DFT results

Task: estimate the EAM (force field) result for Zr3TiPd2 (space group Amm2) (remark: doubtful: it relaxed to a cell whose proportions differ from the given one's by over 8%).
Answer: transverse speed of sound in a polycrystal 1.867 km/s and elastic Debye temperature 232.3 K

Q: What does PBEsol give for LaAlSe2 (space group Pmn21)?
A: The transverse speed of sound in a polycrystal is 2.652 km/s and the elastic Debye temperature is 306.1 K.

Q: What does PET-MAD-S 1.6 (machine-learned potential) give for Au1 Cu1 Rh8 (space group P4/m)?
A: The transverse speed of sound in a polycrystal is 2.849 km/s and the elastic Debye temperature is 393.7 K.

Q: What does PBEsol give for Li3 Na3 Po2 Te1 (space group Imm2)?
A: The transverse speed of sound in a polycrystal is 1.537 km/s and the elastic Debye temperature is 166.7 K.